[HSE06+BSE] ScAlN2 (space group Pmc21), +1.5% uniaxial strain along [010]: n(589 nm) with excitonic effects = 2.522
[r²SCAN] ordered Mg₀.₅Cd₀.₅Se₀.₅Te₀.₅ (space group I2₁2₁2₁, No. 24): S-wave velocity of the polycrystalline material = 1.804 km s⁻¹, Debye temperature derived from elastic moduli = 192.5 K
[HSE] ordered TaSnS₃.₅Se₀.₅ (space group P3m1, No. 156): electronic density of states near the Fermi level (within about 0.4 eV) = 0.256 states/eV per atom
[HSE] Ga4PAs2Sb (space group P-42m), on the lattice of Al4PAs2Sb: computed bandgap energy = 0.86 eV
[LDA] Cd₂B (space group P-3m1, No. 164): heat of formation = 0.28 eV/atom
[GGA-PBEsol] CaS₂ (space group C2/c, No. 15) (remark: without LO-TO splitting): highest optical phonon frequency at Γ = 410 cm-1
[SCAN+rVV10] CsSrP (space group P4/nmm, No. 129): volume per atom = 38.4 Å³/atom
[HSE] YTi2N3 (space group I4/mmm) (remark: without LO-TO splitting): highest optical phonon frequency at Γ = 610 cm-1
[HSE] zinc-blende AlP, +2% uniaxial strain along [110]: computed direct gap Eg,dir = 4.011 eV [measured: unstrained AlP (F-43m): smallest direct gap = 3.6 eV (298 K, at zone centre)]
[TM] NiAs-type ScTe (space group P6₃/mmc, No. 194), -1.5% uniaxial strain along [11-20]: volume per atom = 24.7 Å³/atom
[LDA] SrAl₂S₂Se₂ (space group Cccm, No. 66): heat of formation = -1.43 eV/atom
[PBEsol+D3(BJ)] ordered In₀.₂Al₀.₈P₀.₂As₀.₈ (space group R3m, No. 160), +0.75% uniaxial strain along [0001]: computed bandgap energy = 0.82 eV